Computed values

SevenNet-l3i5 (machine-learned potential) run on Sr2Ni3ZnGe4 (#115) finished: isotropic shear modulus μ (Hill approximation) = 25.61 GPa, Young's modulus (Voigt–Reuss–Hill average) = 69.14 GPa, stiffness matrix element C11 = 110.7 GPa, stiffness matrix element C12 = 43.06 GPa, stiffness matrix element C13 = 69.34 GPa, stiffness matrix element C33 = 113.4 GPa
PET-OMat-S (machine-learned potential) run on CaTiCl6 (#148) finished: isotropic shear modulus μ (Hill approximation) = 10.55 GPa, Young's modulus (Voigt–Reuss–Hill average) = 25.08 GPa, stiffness matrix element C11 = 24.65 GPa, stiffness matrix element C12 = 1.26 GPa, stiffness matrix element C13 = 10.48 GPa, stiffness matrix element C33 = 33.15 GPa
PET-OMat-S (machine-learned potential) run on Hf6TlGaN (F-43m) finished: isotropic shear modulus μ (Hill approximation) = 36.22 GPa, Young's modulus (Voigt–Reuss–Hill average) = 99.27 GPa, stiffness matrix element C11 = 152.2 GPa, stiffness matrix element C12 = 115.7 GPa, stiffness matrix element C44 = 57.13 GPa, isotropic Poisson ratio (VRH) = 0.371
PET-MAD-S 1.6 (machine-learned potential) run on La3RhAl3Sn2 (#189) finished: isotropic shear modulus μ (Hill approximation) = 37.01 GPa, Young's modulus (Voigt–Reuss–Hill average) = 92.79 GPa, stiffness matrix element C11 = 93.84 GPa, stiffness matrix element C12 = 39.92 GPa, stiffness matrix element C13 = 45.19 GPa, stiffness matrix element C33 = 121.6 GPa
Stillinger-Weber (force field) run on Hg2Zn3Se3Te2 (#160) finished: isotropic shear modulus μ (Hill approximation) = 21.10 GPa, Young's modulus (Voigt–Reuss–Hill average) = 56.53 GPa, stiffness matrix element C11 = 92.63 GPa, stiffness matrix element C12 = 46.53 GPa, stiffness matrix element C13 = 40.80 GPa, stiffness matrix element C33 = 87.85 GPa
MACE-MPA-0 (machine-learned potential) run on ScMnRuGe2 (#119) finished: isotropic shear modulus μ (Hill approximation) = 43.80 GPa, Young's modulus (Voigt–Reuss–Hill average) = 117.5 GPa, stiffness matrix element C11 = 150.7 GPa, stiffness matrix element C12 = 117.6 GPa, stiffness matrix element C13 = 93.26 GPa, stiffness matrix element C33 = 207.6 GPa
DFT-r2SCAN run on Cs2YScS4 (#164) finished: isotropic shear modulus μ (Hill approximation) = 28.40 GPa, Young's modulus (Voigt–Reuss–Hill average) = 71.04 GPa, stiffness matrix element C11 = 85.03 GPa, stiffness matrix element C12 = 29.18 GPa, stiffness matrix element C13 = 25.38 GPa
DFT-PBEsol run on CuHgTlTe3 (#8), in the CuHgInTe3 lattice finished: isotropic shear modulus μ (Hill approximation) = 15.56 GPa, Young's modulus (Voigt–Reuss–Hill average) = 42.26 GPa, isotropic Poisson ratio (VRH) = 0.358, longitudinal acoustic velocity (polycrystalline average) = 3.048 km s⁻¹, polycrystalline shear wave velocity = 1.434 km s⁻¹, Debye temperature from elastic constants = 152.7 K
PET-OMAD-S (machine-learned potential) run on Pb3Cd2S2Te3 (#8) finished: isotropic shear modulus μ (Hill approximation) = 19.21 GPa, Young's modulus (Voigt–Reuss–Hill average) = 50.68 GPa, isotropic Poisson ratio (VRH) = 0.319, longitudinal acoustic velocity (polycrystalline average) = 3.045 km s⁻¹, polycrystalline shear wave velocity = 1.569 km s⁻¹, Debye temperature from elastic constants = 173.2 K
GFN1-xTB (tight binding) run on SnSi3 (#115) finished: isotropic shear modulus μ (Hill approximation) = 32.87 GPa, Young's modulus (Voigt–Reuss–Hill average) = 86.75 GPa, stiffness matrix element C11 = 127.9 GPa, stiffness matrix element C12 = 45.14 GPa, stiffness matrix element C13 = 64.81 GPa, stiffness matrix element C33 = 116.8 GPa
MACE-MPA-0 (machine-learned potential) run on MgGeSbAs (P1) finished: isotropic shear modulus μ (Hill approximation) = 9.24 GPa, Young's modulus (Voigt–Reuss–Hill average) = 25.71 GPa, highest phonon frequency at q = 0 for the cell used in the calculation = 325.1 cm-1, E − E(I212121 ordering) = 23.00 meV atom⁻¹, isotropic Poisson ratio (VRH) = 0.391, longitudinal acoustic velocity (polycrystalline average) = 3.494 km s⁻¹
PET-MAD-S 1.6 (machine-learned potential) run on Mg2Hg3Se5 (#119) finished: isotropic shear modulus μ (Hill approximation) = 14.98 GPa, Young's modulus (Voigt–Reuss–Hill average) = 40.58 GPa, stiffness matrix element C11 = 71.41 GPa, stiffness matrix element C12 = 28.72 GPa, stiffness matrix element C13 = 40.98 GPa, stiffness matrix element C33 = 55.37 GPa
PET-OMat-S (machine-learned potential) run on OsPd8 (I4/mmm) finished: isotropic shear modulus μ (Hill approximation) = 61.54 GPa, Young's modulus (Voigt–Reuss–Hill average) = 165.1 GPa, stiffness matrix element C11 = 274.2 GPa, stiffness matrix element C12 = 101.7 GPa, stiffness matrix element C13 = 147.2 GPa, stiffness matrix element C33 = 224.8 GPa
PET-OMat-S (machine-learned potential) run on CsK2Au3Sb2 (R-3m) finished: isotropic shear modulus μ (Hill approximation) = 7.47 GPa, Young's modulus (Voigt–Reuss–Hill average) = 19.13 GPa, stiffness matrix element C11 = 21.16 GPa, stiffness matrix element C12 = 6.79 GPa, stiffness matrix element C13 = 12.22 GPa, stiffness matrix element C33 = 32.26 GPa
SevenNet-0 (machine-learned potential) run on Pt2CuAl (#47) finished: isotropic shear modulus μ (Hill approximation) = 33.61 GPa, Young's modulus (Voigt–Reuss–Hill average) = 95.25 GPa, E − E(P4/mmm) = 10.10 meV atom⁻¹, isotropic Poisson ratio (VRH) = 0.417, longitudinal acoustic velocity (polycrystalline average) = 4.088 km s⁻¹, polycrystalline shear wave velocity = 1.542 km s⁻¹
MACE-MPA-0+D3(BJ) (machine-learned potential) run on AgBGeO4 (I-4) finished: isotropic shear modulus μ (Hill approximation) = 32.03 GPa, Young's modulus (Voigt–Reuss–Hill average) = 87.93 GPa, stiffness matrix element C11 = 182.7 GPa, stiffness matrix element C12 = 84.23 GPa, stiffness matrix element C13 = 94.11 GPa, stiffness matrix element C33 = 135.6 GPa
MACE-MPA-0 (machine-learned potential) run on Ni5IrGe3 (#38) finished: isotropic shear modulus μ (Hill approximation) = 59.40 GPa, Young's modulus (Voigt–Reuss–Hill average) = 161.4 GPa, isotropic Poisson ratio (VRH) = 0.358, longitudinal acoustic velocity (polycrystalline average) = 5.077 km s⁻¹, polycrystalline shear wave velocity = 2.386 km s⁻¹, Debye temperature from elastic constants = 345.1 K
MACE-MPA-0 (machine-learned potential) run on GaBP2 (#115) finished: isotropic shear modulus μ (Hill approximation) = 50.27 GPa, Young's modulus (Voigt–Reuss–Hill average) = 128.5 GPa, stiffness matrix element C11 = 155.5 GPa, stiffness matrix element C12 = 39.11 GPa, stiffness matrix element C13 = 78.85 GPa, stiffness matrix element C33 = 179.8 GPa
MACE-MPA-0 (machine-learned potential) run on Cs2FeSe2O6 (#166) finished: isotropic shear modulus μ (Hill approximation) = 11.02 GPa, Young's modulus (Voigt–Reuss–Hill average) = 29.58 GPa, stiffness matrix element C11 = 80.35 GPa, stiffness matrix element C12 = 59.53 GPa, stiffness matrix element C13 = 17.27 GPa, stiffness matrix element C33 = 21.66 GPa
r2SCAN+D3(BJ) run on HfZrS2Se2 (#10) finished: isotropic shear modulus μ (Hill approximation) = 25.28 GPa, Young's modulus (Voigt–Reuss–Hill average) = 61.62 GPa, isotropic Poisson ratio (VRH) = 0.219
PET-OMat-S (machine-learned potential) run on Sc2Co3Si (#194) finished: isotropic shear modulus μ (Hill approximation) = 66.70 GPa, Young's modulus (Voigt–Reuss–Hill average) = 173.9 GPa, stiffness matrix element C11 = 253.9 GPa, stiffness matrix element C12 = 86.48 GPa, stiffness matrix element C13 = 96.95 GPa, stiffness matrix element C33 = 263.3 GPa
PET-MAD-S 1.6 (machine-learned potential) run on LaLu2Co2B2O3 (#139) finished: isotropic shear modulus μ (Hill approximation) = 80.23 GPa, Young's modulus (Voigt–Reuss–Hill average) = 201.8 GPa, stiffness matrix element C11 = 269.6 GPa, stiffness matrix element C12 = 98.17 GPa, stiffness matrix element C13 = 79.32 GPa, stiffness matrix element C33 = 210.2 GPa
SevenNet-0+D3(BJ) (machine-learned potential) run on NOF (P212121) (remark: doubtful: it relaxed to a cell whose proportions differ from the given one's by over 8%) finished: isotropic shear modulus μ (Hill approximation) = 6.92 GPa, Young's modulus (Voigt–Reuss–Hill average) = 18.13 GPa, isotropic Poisson ratio (VRH) = 0.309
PET-OMat-S (machine-learned potential) run on Sn2CuIn2 (#12) finished: isotropic shear modulus μ (Hill approximation) = 17.21 GPa, Young's modulus (Voigt–Reuss–Hill average) = 46.36 GPa, isotropic Poisson ratio (VRH) = 0.347, longitudinal acoustic velocity (polycrystalline average) = 3.174 km s⁻¹, polycrystalline shear wave velocity = 1.538 km s⁻¹, Debye temperature from elastic constants = 177.9 K
DFT-r2SCAN run on lead metastannate (#148) finished: isotropic shear modulus μ (Hill approximation) = 22.94 GPa, Young's modulus (Voigt–Reuss–Hill average) = 56.71 GPa, stiffness matrix element C11 = 155.4 GPa, stiffness matrix element C12 = 59.68 GPa, stiffness matrix element C13 = 17.79 GPa
MACE-MPA-0 (machine-learned potential) run on V2Pt6B (#225) finished: isotropic shear modulus μ (Hill approximation) = 39.30 GPa, Young's modulus (Voigt–Reuss–Hill average) = 111.0 GPa, stiffness matrix element C11 = 296.0 GPa, stiffness matrix element C12 = 169.0 GPa, stiffness matrix element C44 = 28.21 GPa, isotropic Poisson ratio (VRH) = 0.412
DFT-r2SCAN run on CsAuHgSe2 (#67), in the CsAuHgS2 lattice finished: isotropic shear modulus μ (Hill approximation) = 9.14 GPa, Young's modulus (Voigt–Reuss–Hill average) = 24.92 GPa, isotropic Poisson ratio (VRH) = 0.363, longitudinal acoustic velocity (polycrystalline average) = 2.344 km s⁻¹, polycrystalline shear wave velocity = 1.087 km s⁻¹
PET-MAD-S 1.6 (machine-learned potential) run on Mg2PAs3 (Cmc21) finished: isotropic shear modulus μ (Hill approximation) = 22.53 GPa, Young's modulus (Voigt–Reuss–Hill average) = 59.40 GPa, isotropic Poisson ratio (VRH) = 0.318, longitudinal acoustic velocity (polycrystalline average) = 4.931 km s⁻¹, polycrystalline shear wave velocity = 2.546 km s⁻¹, Debye temperature from elastic constants = 293.2 K
MACE-MPA-0 (machine-learned potential) run on strontium plumbate (#221) finished: isotropic shear modulus μ (Hill approximation) = 57.46 GPa, Young's modulus (Voigt–Reuss–Hill average) = 147.1 GPa, stiffness matrix element C11 = 223.1 GPa, stiffness matrix element C12 = 55.45 GPa, stiffness matrix element C44 = 44.44 GPa, isotropic Poisson ratio (VRH) = 0.280
PET-OMat-S (machine-learned potential) run on Y6P3As2Bi (#12) finished: isotropic shear modulus μ (Hill approximation) = 45.78 GPa, Young's modulus (Voigt–Reuss–Hill average) = 113.4 GPa, isotropic Poisson ratio (VRH) = 0.238, longitudinal acoustic velocity (polycrystalline average) = 4.923 km s⁻¹, polycrystalline shear wave velocity = 2.887 km s⁻¹, Debye temperature from elastic constants = 326.7 K
MACE-MPA-0 (machine-learned potential) run on Sc3BiSeO5 (#11) finished: isotropic shear modulus μ (Hill approximation) = 43.35 GPa, Young's modulus (Voigt–Reuss–Hill average) = 111.9 GPa, isotropic Poisson ratio (VRH) = 0.291, longitudinal acoustic velocity (polycrystalline average) = 5.131 km s⁻¹, polycrystalline shear wave velocity = 2.787 km s⁻¹, Debye temperature from elastic constants = 375.7 K
PET-OMat-S (machine-learned potential) run on Nb5Sb (Cmmm) finished: isotropic shear modulus μ (Hill approximation) = 52.04 GPa, Young's modulus (Voigt–Reuss–Hill average) = 141.1 GPa, isotropic Poisson ratio (VRH) = 0.356, longitudinal acoustic velocity (polycrystalline average) = 5.183 km s⁻¹, polycrystalline shear wave velocity = 2.452 km s⁻¹, Debye temperature from elastic constants = 309.2 K